Crystal, Symmetry, Theory, Remark, Energy of formation [eV/atom]
trigonal AsBGaSb, #156, PET-MAD-S 1.6 (machine-learned potential), -, 0.13
cubic MoPdTa2, #225, HSE, doubtful: it includes the strain energy of another functional's geometry, -0.17
rhombohedral In5N3P2, #166, DFT-LDA, doubtful: it includes the strain energy of another functional's geometry, 0.11
rhombohedral As4In5N, #160, HSE, -, -0.11
ZrTiIr6, P4/mmm, GGA-PBEsol, -, -0.72
tetragonal InIrO4, #109, SevenNet-l3i5 (machine-learned potential), -, -0.98
NaZnSeH, R-3m, optB86b-vdW, -, -0.59
monoclinic Cl4CsNa2Tl, #10, HSE, -, -1.70
cubic AsRhTi, #216, GGA-PBEsol, -, -0.91
monoclinic As2GaIn5Sb4, #5, GGA-PBEsol, -, -0.10
tetragonal Co2In3Ni, #123, HSE, doubtful, -0.06
rhombohedral FeLa2NaO6, #148, HSE, -, -2.43
orthorhombic C4HfTa2W, #25, r²SCAN, -, -0.61
orthorhombic AlC4HfTa2, #47, r²SCAN, -, -0.61
trigonal Ge3Si2Sn, #156, MS0, -, 0.10
LaScIn4, P6/mmm, r²SCAN, -, -0.53